At the r²SCAN level, one chlorine atom introduced into the amorphous W2N structure (averaged over cells) (remark: not checked against measurements; a cell of the glass isn't fully settled; the settled glass's own saddles weren't calculated, which makes the barrier unsure; an unconverged hop may be higher; the glass itself settled at a saddle, which makes this unsure; leaves out a cell with no converged saddle; a learned potential made the glass) shows a zero-point shift in the permeation activation energy relative to Cl2(g) of 0.03 eV.